[r2SCAN] LiCl (P63mc): formation energy from the elements = -2.08 eV atom⁻¹ [experiment: LiCl (cubic, Fm-3m): formation enthalpy -408.8 kJ/mol (298 K)]
[PBE+rVV10L] MoNbSe4 (P-6m2), at p = 6 GPa: mean density of states in a window of roughly ±0.2 eV centred on EF = 0.432 states/eV per atom
[MACE-MPA-0 (machine-learned potential)] disodium tin trioxide (Cmcm) (remark: without LO-TO splitting): top zone-centre optical mode = 642 cm-1
[PBE] FeCo2Ge (Fm-3m), at the lattice parameters of FeCo2In: mean Fermi speed = 6.416 10⁵ m/s, largest local magnetic moment (spin contribution) = 3.157 μB
[PBE] MnFeB8 (P2/m) (remark: doubtful: it includes the strain energy of another functional's geometry): formation energy from the elements = -0.22 eV atom⁻¹
[RPBE] La2Mn2N3Cl3 (P-6m2), at the lattice parameters of In2Mn2N3Cl3: computed E_gap = 0.00 eV
[PBEsol] YPt2InP (P4/nmm), at 10 GPa: volume change = -6.282 %
[PBE] silver chromium dioxide (R-3m), at the lattice parameters of NaCrO2: largest local magnetic moment (spin contribution) = 2.758 μB
[PBEsol] Co3Au3Sn2 (Pmm2): mean density of states in a window of roughly ±0.2 eV centred on EF = 1.134 states/eV per atom, spin polarisation in the vicinity of the Fermi level = -61.94 %, largest local magnetic moment (spin contribution) = 1.428 μB
[r2SCAN] SrCaCd4As4 (C2/m): average of the 7 shortest interatomic distances from the As site = 2.913 Å
[RPBE] beta-dilithium sulfate (P21/c): computed E_gap = 5.86 eV
[PBE] CoPtAl2 (Pmc21): computed E_gap = 0.00 eV
[PET-OMAD-S (machine-learned potential)] Rb2TiCl4Br2 (Imm2): volume per atom = 28.6 Å³/atom
[revPBE+D3(BJ)] AlB2N2As (Cm): volume per atom = 15.0 Å³/atom
[LDA] Sr2CaZr3O9 (P4/mmm), at 4.5 GPa: conduction-band effective mass = 0.47 m_0
[PBE+D3(BJ)] Ga3SeS2 (C2/m), +1.6% (010) biaxial strain: hole effective mass (harmonic mean over directions) = 0.358 m_0, strain energy Es = 2.473 meV per atom, mean in-plane normal stress in the tension-positive convention = 1.061 GPa